DFT results

Hf adatom on free-standing 1L 1H-WS<sub>2</sub> with a V_W + 3V_S defect complex of adjacent sites, cut from the upper face, where it lands from above by r²SCAN+rVV10 (remark: this method missed its lab check) -> out-of-plane position relative to the sheet center plane -0.13 angstrom
Cr single atom on a free-standing 1H-MoS<sub>2</sub> monolayer with a single O-for-S substitution in the top S layer, at the transition state for passing through by r²SCAN+rVV10 (remark: the path crosses beside the opening) -> out-of-plane position relative to the sheet center plane -0.91 angstrom, QTAIM charge of Cr 0.97 e, Cr magnetic moment (Hirshfeld) 1.45 μ_B, net spin magnetization 0 μ_B, minimum Cr–S distance 2.15 angstrom, minimum Cr–Mo distance 2.36 angstrom
single Sn atom on freestanding GaSe monolayer with one Se vacancy in the top Se layer, at the transition state for passing through by r²SCAN+rVV10 -> out-of-plane position relative to the sheet center plane -0.88 angstrom, QTAIM charge of Sn 0.52 e, Sn magnetic moment (Hirshfeld) 0.00 μ_B, net spin magnetization 0 μ_B, minimum Sn–Se distance 2.62 angstrom, minimum Sn–Ga distance 2.67 angstrom
Hf/h-BN free-standing monolayer with a pentagon-heptagon grain boundary, tilt angle 21.8°, homoelemental B-B bonds (one Hf atom), where it lands from below by r²SCAN+rVV10 (remark: this method missed its lab check) -> out-of-plane position relative to the sheet center plane -1.84 angstrom
1H-MoS<sub>2</sub> monolayer, free-standing, with two side-by-side S vacancies in the upper S plane and one V atom, where it lands from below by r²SCAN+rVV10 (remark: this method missed its lab check) -> out-of-plane position relative to the sheet center plane -3.01 angstrom
Pt/1T-PtS<sub>2</sub> monolayer with one upper-face S monovacancy (one Pt atom, no substrate), at the transition state for passing through by r²SCAN+rVV10 -> out-of-plane position relative to the sheet center plane 0.73 angstrom, QTAIM charge of Pt 0.09 e, Pt magnetic moment (Hirshfeld) 0.00 μ_B, net spin magnetization 0 μ_B, minimum Pt–S distance 2.25 angstrom, minimum Pt-Pt distance 2.53 angstrom
single Ir atom on freestanding GaSe monolayer with one Se vacancy in the top Se layer, where it lands from below by r²SCAN+rVV10 (remark: this method missed its lab check) -> out-of-plane position relative to the sheet center plane -3.85 angstrom
one Hf atom on free-standing monolayer 1T-HfS2 with one S vacancy in the upper face, where it lands from below by r²SCAN+rVV10 (remark: this method missed its lab check) -> out-of-plane position relative to the sheet center plane -2.16 angstrom
Pd single atom on a free-standing 1H-MoS<sub>2</sub> monolayer with a single O-for-S substitution in the top S layer, where it lands from above by r²SCAN+rVV10 (remark: this method missed its lab check) -> out-of-plane position relative to the sheet center plane 2.85 angstrom
In/h-BN free-standing monolayer with a pentagon-heptagon grain boundary, tilt angle 21.8°, homoelemental B-B bonds (one In atom), where it lands from below by r²SCAN+rVV10 (remark: this method missed its lab check) -> out-of-plane position relative to the sheet center plane -2.39 angstrom
single Ca atom on freestanding 1H-MoSe<sub>2</sub> monolayer with one Se vacancy in the top Se layer, where it lands from above by r²SCAN+rVV10 (remark: this method missed its lab check) -> out-of-plane position relative to the sheet center plane 2.50 angstrom
single Mg atom on freestanding 1H-MoSe<sub>2</sub> monolayer with one Se vacancy in the top Se layer, where it lands from below by r²SCAN+rVV10 (remark: this method missed its lab check) -> out-of-plane position relative to the sheet center plane -3.46 angstrom
single Pb atom on freestanding 1H-MoSe<sub>2</sub> monolayer with one Se vacancy in the top Se layer, where it lands from below by r²SCAN+rVV10 (remark: this method missed its lab check) -> out-of-plane position relative to the sheet center plane -3.95 angstrom
Nb/1T-PtS<sub>2</sub> monolayer with one upper-face S monovacancy (one Nb atom, no substrate), at the transition state for passing through by r²SCAN+rVV10 -> out-of-plane position relative to the sheet center plane -2.31 angstrom, QTAIM charge of Nb 1.42 e, Nb magnetic moment (Hirshfeld) 1.69 μ_B, net spin magnetization 3 μ_B, minimum Nb–S distance 2.35 angstrom, minimum Nb–Pt distance 2.69 angstrom